DFT results

Calculations on Mg3ZnPb2S4Se2 (P1) (-1.5% biaxial strain in the (001) plane) with DFT (PBEsol) yield an electron effective mass of 0.57 m_0.

With r²SCANh, we obtain for BaCaMnO4 (I4mm) (+0.5% uniaxial strain along [001]) a net spin moment of 0.0 Bohr magnetons per atom.

With DFT (PBEsol), we obtain for Pb6S2SeTe3 (C2/m) (+1.5% biaxial strain in the (001) plane) an average volume per atom of 30 Å3/atom.

Calculations on H3CdSBr3 (P1) (on the lattice of H3CdSI3) with DFT (LDA) yield a computed smallest direct gap of 2.368 eV.